Within HSE06, tetragonal AgCu₂I₄ [P4̄2m, tetragonal] (biaxially strained by +1% in the (110) plane) is found to have a DOS within ~0.2 eV of E_F of 0.590 states/eV per atom.

Within LAK, tetragonal Zr₂Si [P4/nmm, tetragonal] is found to have a DOS within ~0.2 eV of E_F of 0.629 states/eV per atom.

orthorhombic YLuNi₂In₄ [Amm2, orthorhombic] was studied in HSE06 (remark: doubtful), where its DOS within ~0.2 eV of E_F equals 0.310 states/eV per atom.

Within LDA (VWN), rhombohedral Sn₂Te₃ [R3̄m, rhombohedral] is found to have a DOS within ~0.2 eV of E_F of 0.541 states/eV per atom.

trigonal Ni₂Ag₂In₅Bi [P3m1, trigonal] (biaxially strained by -1.5% in the (0001) plane) was studied in HSE06, where its DOS within ~0.2 eV of E_F equals 0.385 states/eV per atom and its average of the two in-plane principal stresses (tension taken as positive) equals -1.558 GPa.

Nb5CuAl4 [P4/mmm] (+1.6% biaxial strain in the (110) plane) was studied in HSE06, where its DOS within ~0.2 eV of E_F equals 0.384 states/eV per atom.

Within N12, monoclinic Ag₅Pd₃ [P2/m, monoclinic] is found to have a DOS within ~0.2 eV of E_F of 0.363 states/eV per atom.

Mn2HgGa [P4/mmm] (on the lattice of Mn2ZnGa) was studied in WC, where its DOS within ~0.2 eV of E_F equals 0.430 states/eV per atom, its Fermi velocity averaged over the Fermi surface equals 3.654 10⁵ m/s, its spin polarisation near the Fermi level equals -33.47 % and its max. atomic spin moment m_s equals 2.465 μB.

Within TM, TeS [P63mc] is found to have a DOS within ~0.2 eV of E_F of 0.361 states/eV per atom, a Fermi velocity averaged over the Fermi surface of 2.353 10⁵ m/s and a relative energy E_rel (reference: P1 structure) of 491.7 meV per atom.

Within MS0, BaSrCaLaTe4 [P2/m] is found to have a DOS within ~0.2 eV of E_F of 0.335 states/eV per atom.

Within HSE12s, tetragonal Ba₂TaO₄ [I4/mmm, tetragonal] (ε_[001] = -0.8%, uniaxial) is found to have a DOS within ~0.2 eV of E_F of 0.249 states/eV per atom, an energy relative to the unstrained structure of 0.653 meV per atom and an applied uniaxial stress (σ > 0 for tension) of -1.481 GPa.

Within HSE06, La5As4Bi [R-3m] is found to have a DOS within ~0.2 eV of E_F of 0.102 states/eV per atom.

Within rev-vdW-DF2, AgAuS2 [C2/m] is found to have a DOS within ~0.2 eV of E_F of 0.123 states/eV per atom, a Hill-averaged shear modulus G_H of 13.01 GPa, a polycrystalline Young's modulus (Hill) of 35.24 GPa, a Voigt-Reuss-Hill Poisson ratio ν_VRH of 0.354, a v_L (polycrystal) of 2.765 km/s and a polycrystalline transverse sound velocity of 1.313 km/s.

rhombohedral Sc₄PtNi₂Al [R3̄m, rhombohedral] (biaxially strained by -1.5% in the (0001) plane) was studied in SG4, where its DOS within ~0.2 eV of E_F equals 0.689 states/eV per atom, its energy relative to the unstrained structure equals 4.946 meV per atom and its average of the two in-plane principal stresses (tension taken as positive) equals -3.091 GPa.

Within HSE06, B19 WIr is found to have a DOS within ~0.2 eV of E_F of 0.490 states/eV per atom and a Fermi velocity averaged over the Fermi surface of 6.427 10⁵ m/s.

Within PBEsol, cubic ScPdLiAl [F4̄3m, cubic] (keeping the ScNiLiAl lattice) is found to have a DOS within ~0.2 eV of E_F of 0.821 states/eV per atom, a Fermi velocity averaged over the Fermi surface of 2.882 10⁵ m/s, a Hill-averaged shear modulus G_H of 61.92 GPa, a polycrystalline Young's modulus (Hill) of 162.0 GPa, a single-crystal elastic constant C11 of 195.9 GPa and a single-crystal elastic constant C12 of 113.5 GPa.

Within r²SCAN, SrGa4Ge3 [P4/mmm] is found to have a DOS within ~0.2 eV of E_F of 0.441 states/eV per atom.

orthorhombic Y₂GaAl₄Si [Amm2, orthorhombic] (biaxially strained by -1.5% in the (001) plane) was studied in r²SCAN+SOC, where its DOS within ~0.2 eV of E_F equals 0.198 states/eV per atom.

Within LDA, cubic IrGe [F4̄3m, cubic] is found to have a DOS within ~0.2 eV of E_F of 0.398 states/eV per atom, a Fermi velocity averaged over the Fermi surface of 8.167 10⁵ m/s and a relative energy E_rel (reference: Pnma structure) of 610.0 meV per atom.

Within r²SCAN, tetragonal WGeO₄ [P4/mmm, tetragonal] is found to have a DOS within ~0.2 eV of E_F of 0.552 states/eV per atom.

Y2Al3Si2 [C2/m] (-3.6% biaxial strain in the (100) plane) was studied in HSE06, where its DOS within ~0.2 eV of E_F equals 0.248 states/eV per atom.

tetragonal NpSbTe [P4/nmm, tetragonal] was studied in PBEsol, where its DOS within ~0.2 eV of E_F equals 2.682 states/eV per atom, its spin polarisation near the Fermi level equals 89.76 %, its Hill-averaged shear modulus G_H equals 37.70 GPa, its polycrystalline Young's modulus (Hill) equals 95.96 GPa, its single-crystal elastic constant C11 equals 115.7 GPa and its single-crystal elastic constant C12 equals 81.75 GPa.

orthorhombic Hf₄Ti₂SiGe₃ [Amm2, orthorhombic] (ε_[100] = -2.4%, uniaxial) was studied in SOGGA, where its DOS within ~0.2 eV of E_F equals 0.814 states/eV per atom, its energy relative to the unstrained structure equals 4.926 meV per atom and its applied uniaxial stress (σ > 0 for tension) equals -3.805 GPa.

Within LDA, Ba2AuAg3Ge4 [P-4m2] is found to have a DOS within ~0.2 eV of E_F of 0.481 states/eV per atom.

Within LDA, tetragonal Mo₂Co₃Al [P4/mmm, tetragonal] is found to have a DOS within ~0.2 eV of E_F of 0.550 states/eV per atom.

Within WC, monoclinic NbAu₆Ag [C2/m, monoclinic] (uniaxial [001] strain of -3.6%, laterally clamped) is found to have a DOS within ~0.2 eV of E_F of 0.450 states/eV per atom.

Within mTASK, trigonal Mn₃Co₅Pd₂ [P3m1, trigonal] is found to have a DOS within ~0.2 eV of E_F of 0.654 states/eV per atom, a spin polarisation near the Fermi level of -58.67 % and a max. atomic spin moment m_s of 4.062 μB.

rhombohedral Ni₃C was studied in AM05, where its DOS within ~0.2 eV of E_F equals 0.655 states/eV per atom.

orthorhombic Rh₅Cu₂ [Immm, orthorhombic] was studied in SCAN+rVV10 (remark: doubtful: the average over energy may be far from the value at the Fermi level itself, and can even change the other way), where its DOS within ~0.2 eV of E_F equals 1.235 states/eV per atom.

orthorhombic TiTaCo₄Ni₂ [Pmm2, orthorhombic] (keeping the TiTaCo₄Pt₂ lattice) was studied in PBEsol, where its DOS within ~0.2 eV of E_F equals 0.818 states/eV per atom, its spin polarisation near the Fermi level equals -75.18 %, its max. atomic spin moment m_s equals 1.084 μB, its magnetocrystalline anisotropy energy (positive for an easy axis) equals -0.017 meV per atom, its magneto-crystalline anisotropy energy (MAE) per volume (positive values favour an easy axis) equals -0.216 MJ/m³ and its μ_orb of the most magnetic element equals 0.042 μB.

tetragonal Sr₂Pd₄As₃ [I4̄m2, tetragonal] was studied in LDA, where its DOS within ~0.2 eV of E_F equals 0.465 states/eV per atom.

tetragonal Cr₂Ru₃Ga [P4/mmm, tetragonal] was studied in PBEsol, where its DOS within ~0.2 eV of E_F equals 0.915 states/eV per atom, its spin polarisation near the Fermi level equals 64.52 %, its Hill-averaged shear modulus G_H equals 108.5 GPa, its polycrystalline Young's modulus (Hill) equals 283.7 GPa, its single-crystal elastic constant C11 equals 350.0 GPa and its single-crystal elastic constant C12 equals 159.0 GPa.